Computed values

HSE06 on r2SCAN geometries predicts that an In atom (bonded to 5 O; 3.80 Å from the defect) at an O vacancy holding two H (charge +2; as one H on metal and a hydroxyl; the missing O was bonded to 1 In, 1 Ga and 1 Zn; nearest metals Ga at 1.8 Å, In at 2.4 Å, Zn at 2.5 Å, Zn at 3.0 Å and Ga at 3.6 Å) in amorphous InGaZnO4 (a-InGaZnO4) (remark: such values missed their lab check, which had only other elements; a learned potential made the glass) has a ¹¹⁵In NQCC (C_Q) of 178 MHz.
HSE06-D3(BJ)//r2SCAN+rVV10 gives the reaction O-H* + HfCp2Me2 → O-Hf(C5H5)Me2* + CpH (HfCp2Me2 = bis(cyclopentadienyl)dimethylhafnium) on amorphous SiO2 with 4.1 OH per nm² (1.45 nm² cell) (remark: not checked against measurements; one patch of a glass that a learned potential made; the slab has a lower form) a reaction energy to the adsorbed products, relative to the separated reactants of -1.06 eV, a ΔE_rxn (separated reactants → separated products) of -0.63 eV and an energy required to desorb the gaseous product of 0.43 eV.
r2SCAN+rVV10 gives an isolated S atom on suspended pristine monolayer h-BN (remark: r2SCAN+rVV10 missed the one such barrier measured; bonds of the sheet break open; the atom probably desorbs more easily than it passes) a barrier to cross the sheet from the site where it first adsorbs of 6.61 eV.
detailed balance with unit sticking on optB88-vdW//rev-vdW-DF2 gives CH3CH(CH3)NC(CH3)NC(CH3)CH3 on δ-Ni2Si(100), Ni-terminated, in the b < a < c axis setting (remark: the same calculation in rev-vdW-DF2 missed its lab check on binding energies) a common logarithm of the desorption rate coefficient k_des in s⁻¹ at 200 °C of -5.7, a common logarithm of the desorption rate coefficient k_des in s⁻¹ at 300 °C of -1.2 and a common logarithm of the desorption rate coefficient k_des in s⁻¹ at 400 °C of 1.9.
RPBE gives an ordered alloy with Sb substituting for 1 of 8 N atoms in aluminum nitride (AlN) [P6_3mc] (WZ structure, P3m1 Al8N7Sb cell, charge state q = 0, tension ∥ [0001], other σij = 0) (remark: not checked against measurements; earlier instabilities weren't tested) a Δσ_ideal/σ_ideal(pure host) of -48.2 %.
rev-vdW-DF2 gives an adatom of Hf on free-standing monolayer 2H-WS2 (remark: the same atoms are lower as another defect; not checked against measurements) a formation energy of the neutral defect relative to hcp Hf of 4.43 eV.
ωB97M-V//r2SCAN+rVV10 gives the reaction O-H* + HfCpCl3 → O-HfCl3* + CpH (HfCpCl3 = trichloro(cyclopentadienyl)hafnium) on β-Si3N4(0001) with mixed OH/NH termination (6.0 and 6.0 groups per nm², respectively) (1.50 nm² supercell) (remark: r2SCAN+rVV10 missed its lab check on barriers; includes a surface proton's move; the slab has a lower form) an activation energy Ea referenced to the adsorbed state of 1.97 eV.
r2SCAN gives a Ga atom (neighbours O at 1.82, 1.83 and 1.86 Å; H at 1.62 Å; nearest metal Zn at 3.09 Å; 1.39 Å from the defect) at an O vacancy holding two H (charge +2; as one H on metal and a hydroxyl; the missing O was bonded to 2 Ga and 1 Zn; nearest metals Ga at 1.4 Å, Zn at 1.9 Å, Ga at 2.3 Å, Zn at 3.6 Å and Zn at 3.6 Å) in non-crystalline Ga-Zn oxide of metal composition Ga:Zn = 1:5 (remark: not checked against measurements; a learned potential made the glass; includes a lasting rearrangement of the glass; without the cell's charged background, about 0.2 eV higher per unit of positive charge; with the core hole its sign may differ) an initial-state Ga 1s binding energy relative to the average for gallium in the defect-free film of 0.37 eV and a Ga 1s binding energy shift without final-state effects, relative to the same atom in the absence of the defect of 0.37 eV.
rev-vdW-DF2 predicts that CH3C(C)CHC(C)CH3 adsorbed on the Ru(0001) surface (remark: this method missed its lab check) has a formation energy relative to CH4(g) and H2(g) of 4.64 eV.
BEEF-vdW on rescaled rev-vdW-DF2 geometries predicts that the Si-terminated ZrSi2(021) surface with one Si atom at 5.3 Å depth replaced by Ru (axes c < a < b, Ru relaxes off the site) (remark: the same calculation in rev-vdW-DF2 missed its lab check on pure metals) has a substitution energy of Ru for Si relative to bulk Ru and bulk Si of 1.06 eV.
r2SCAN+rVV10 predicts that aniline adsorbed on Si(100)-(2×1), with one F on each dimer atom (molecularly adsorbed at 0.85 per nm²) has a closest nonbonded contact between adsorbate C and surface F of 2.84 Å and a largest adsorption-induced change in C-N bond length of 0.017 Å.
r2SCAN+rVV10 gives the reaction [C2H3O2]* + MoCl5 → Cl* + [C2H3O2]MoCl4* at a full inhibitor layer of acetic acid (bound by AcOH → C2H3O2* + ½ H2; 6.7 per nm²) on Cu (111), bare (1.48 nm² supercell) (remark: not checked against measurements; a higher saddle may lie on the way; an unconfirmed saddle; the adsorbed precursor is ionized, so this holds only at about one per cell) an activation energy Ea referenced to the adsorbed state of 1.10 eV.
r2SCAN predicts that nickel monosilicide (NiSi) [Pnma] (MnP-type phase, cell edges b < a < c, uniaxial strain ⊥ (100), laterally clamped) has a small-strain constrained modulus of 309 GPa.
PBEsol predicts that substitutional Na on the Hf site (Na_Hf) in m-hafnium oxide (q = -3) has an on-site force constant of Na along the softest direction of 5.2 eV/Å², an intermediate principal value of the onsite force-constant tensor Φii of the sodium atom of 6.8 eV/Å² and an on-site IFC of Na (stiffest axis) of 7.5 eV/Å².
ωB97X-D3(BJ) predicts that gaseous GeHBr⁺ (doublet, cation of: bromogermylene) has a Hirshfeld charge on Ge of 0.74 e, a Hirshfeld charge on H of 0.07 e, a Hirshfeld charge on Br of 0.19 e, a Hirshfeld Nα − Nβ for the Ge atom of 0.62, a Hirshfeld Nα − Nβ for the H atom of 0.18 and a Hirshfeld Nα − Nβ for the Br atom of 0.20.
r2SCAN gives substitutional As on the O site (As_O) in monoclinic gallium oxide (O site in a shell of 4 Ga, mean radius 2.01 Å, charge states +4 and +3 with net moments of 1 μB and 0 μB respectively) (remark: it has rearranged away from the named sites; one charge is never the lowest (negative U); an unsure charge correction; the host also self-traps holes; such energies were too low in their lab check) an E_opt (vertical), hole photoionization to the valence band from charge +4 of 2.39 eV.